Computed values

At the r²SCAN ΔSCF on r²SCAN+rVV10 geometries level, a C atom (bonded to 3 H and B; one of 3 alike) of intact adsorbed BMe3 on (0001) face of beta-Si₃N₄ bearing 6.0 NH₂ and 6.0 NH species per square nanometre (adsorbed at an areal density of 0.67/nm²) (remark: its lab check passed, but had no case like this) shows a core-level C 1s binding energy (from the vacuum level of the adsorbate-free surface, calibrated to one measured line) of 287.05 eV.
According to PBEsol ΔSCF on r²SCAN+rVV10 geometries, a C atom (bonded to 3 H and C) of intact adsorbed acetic acid on clean Si(100)-p(2×2) with buckled dimers (adsorbed at an areal density of 0.85/nm²) has a core-level C 1s binding energy (from the vacuum level of the adsorbate-free surface, calibrated to one measured line) of 289.43 eV.
At the RPBE ΔSCF on r²SCAN+rVV10 geometries level, a C atom (in C6H5CoO; bonded to H, 2 C and Co; one of 5 alike) of reacted CoCp(CO)2 (split into C6H5CoO (on Ru) and CO (on Ru)) on clean Ru(0001) (adsorbed at an areal density of 0.99/nm²) (remark: its lab check passed, but had no case like this; other products may be lower) shows a core-level C 1s binding energy (from the Fermi level, calibrated to one measured line) of 284.22 eV.
At the PBEsol ΔSCF on r²SCAN+rVV10 geometries level, a C atom (bonded to O and Mo; one of 6 alike) of intact adsorbed Mo(CO)6 on monoclinic HfO₂ (1̄11) surface after fluorination (18.3 × 10¹⁴ F atoms/cm²) (adsorbed at an areal density of 0.76/nm²) (remark: its lab check passed, but had no case like this; the surface is metastable, as it has a lower form; a bond of the surface opens) shows a core-level C 1s binding energy (from the vacuum level of the adsorbate-free surface, calibrated to one measured line) of 293.23 eV.
At the r²SCAN ΔSCF on r²SCAN+rVV10 geometries level, a C atom (in C6H17HfN2O; bonded to 3 H and N; 3.1 Å above the adsorbate-free surface's top heavy atom) of the adsorbed product of the step O-Hf(NEtMe)3* + H2O → O-Hf(NEtMe)2(OH)* + HNEtMe (earlier: Hf(NEtMe)4 binds at O-H and loses NEtMe as HNEtMe) on (101) surface of α-cristobalite SiO₂ with a single-silanol density of 4.9 nm⁻² (adsorbed at an areal density of 0.61/nm²) (remark: its lab check passed, but had no case like this; the product may have lower forms) shows a core-level C 1s binding energy (from the vacuum level of the adsorbate-free surface, calibrated to one measured line) of 291.07 eV.
According to HSE06 ΔSCF on r²SCAN+rVV10 geometries, a C atom (in CH3In; bonded to 3 H and In) of reacted InMe3 (split into CH3In (on Ge) and 2 × CH3 (on Si)) on Si₀.₅Ge₀.₅(100)-(2×1) slab whose dimer atoms each carry one H (adsorbed at an areal density of 0.82/nm²) (remark: its lab check passed, but had no case like this; one random arrangement of the alloy; other products may be lower) has a core-level C 1s binding energy (from the vacuum level of the adsorbate-free surface, calibrated to one measured line) of 288.33 eV.
According to HSE06 ΔSCF on r²SCAN+rVV10 geometries, a C atom (bonded to 3 H and N; one of 4 alike) of intact adsorbed Zr(NEtMe)4 on clean α-Al₂O₃(0001) slab (adsorbed at an areal density of 0.73/nm²) (remark: its lab check passed, but had no case like this) has a core-level C 1s binding energy (from the vacuum level of the adsorbate-free surface, calibrated to one measured line) of 290.52 eV.
At the r²SCAN ΔSCF on r²SCAN+rVV10 geometries level, a C atom (bonded to 3 H and N; one of 6 alike) of intact adsorbed SiH(NMe2)3 on clean Ir(111) (adsorbed at an areal density of 0.98/nm²) (remark: its lab check passed, but had no case like this; at best metastable, as a reacted form is lower) shows a core-level C 1s binding energy (from the Fermi level, calibrated to one measured line) of 285.23 eV.
According to PBEsol ΔSCF on r²SCAN+rVV10 geometries, a C atom (in C5MoO5; bonded to O and Mo, and to 2 Ru and Al of the surface) of reacted Mo(CO)6 (split into C5MoO5 (on Al and Ru) and CO (on Al and Ru)) on bare RuAl(110) (coverage 1.00 per nm²) (remark: its lab check passed, but had no case like this; other products may be lower) has a core-level C 1s binding energy (from the Fermi level, calibrated to one measured line) of 285.24 eV.
According to RPBE ΔSCF on r²SCAN+rVV10 geometries, a C atom (bonded to 2 H, C and S) of intact adsorbed BuSH on clean Cu(111) (adsorbed at an areal density of 1.14/nm²) (remark: its lab check passed, but had no case like this) has a core-level C 1s binding energy (from the Fermi level, calibrated to one measured line) of 285.32 eV.
According to RPBE ΔSCF on r²SCAN+rVV10 geometries, a C atom (bonded to O and Co, and to Rh of the surface; one of 2 alike) of intact adsorbed CoCp(CO)2 on clean Rh(111) (adsorbed at an areal density of 1.01/nm²) (remark: its lab check passed, but had no case like this; at best metastable, as a reacted form is lower) has a core-level C 1s binding energy (from the Fermi level, calibrated to one measured line) of 285.53 eV.
At the PBEsol ΔSCF on r²SCAN+rVV10 geometries level, a C atom (bonded to 3 H and C; one of 8 alike) of gaseous tetrakis(diethylamido)titanium (Ti(NEt2)4) (free molecule) shows a core-level C 1s binding energy (from the vacuum level, calibrated to one measured line) of 289.97 eV and a core-level C 1s binding-energy shift (relative to C bonded to 4 H in gaseous CH4) of -0.87 eV.
According to PBEsol ΔSCF on r²SCAN+rVV10 geometries, a C atom (in C6H5S; bonded to H and 2 C, and to W of the surface; C-C 1.44 to 1.47 Å, C-surface W 2.20 Å; one of 2 alike) of reacted PhSH (split into C6H5S (on W) and H (on W)) on bare W(110) (coverage 0.88 per nm²) (remark: its lab check passed, but had no case like this; other products may be lower) has a core-level C 1s binding energy (from the Fermi level, calibrated to one measured line) of 284.07 eV.
At the PBEsol ΔSCF on r²SCAN+rVV10 geometries level, a C atom (bonded to H, C and N; one of 2 alike) of intact adsorbed 1,3-dimethylimidazol-2-ylidene on Mo(110)-(2×1) with 0.5 ML of O in threefold hollow sites (adsorbed at an areal density of 0.89/nm²) (remark: its lab check passed, but had no case like this) shows a core-level C 1s binding energy (from the Fermi level, calibrated to one measured line) of 285.80 eV.
At the PBEsol ΔSCF on r²SCAN+rVV10 geometries level, a C atom (in C3H7O; bonded to 3 H and C; C-C 1.54 Å) of reacted iPrOH (split into C3H7O (on Al) and H (on N)) on clean (101̄0) surface of AlN (adsorbed at an areal density of 1.08/nm²) (remark: its lab check passed, but had no case like this; other products may be lower) shows a core-level C 1s binding energy (from the vacuum level of the adsorbate-free surface, calibrated to one measured line) of 289.61 eV.
According to PBEsol ΔSCF on r²SCAN+rVV10 geometries, a C atom (in C4H10In; bonded to 2 H, C and In; one of 2 alike) of reacted InEt3 (split into C4H10In (on O) and C2H5 (on In)) on clean amorphous InGaZnO₄ surface (adsorbed at an areal density of 0.86/nm²) (remark: its lab check passed, but had no case like this; one small patch, and a learned potential made the glass; other products may be lower) has a core-level C 1s binding energy (from the vacuum level of the adsorbate-free surface, calibrated to one measured line) of 289.71 eV.